orthorhombic thallium copper titanium telluride (TlCuTiTe3) (Cmcm, No. 63) was studied in DFT (r2SCAN), where its density equals 7.09 g/cm³, its cohesive energy equals 3.44 eV/atom and its states at Fermi level equals 0.099 per eV per atom. Within r2SCAN+rVV10 with HSE06 band edges, P-3m1 SiTe2(0001) on Fm-3m Li2Se(111) (remark: this method failed a lab check: a barrier's change between two metals on one substrate) is found to have an electron barrier of 3.37 eV and a hole barrier of 0.302 eV.